In2SbAs (I-42m) by PBE0 (remark: doubtful: it includes the strain energy of another functional's geometry) -> energy relative to the P-4m2 order with 33% unlike pairs -2.227 meV/atom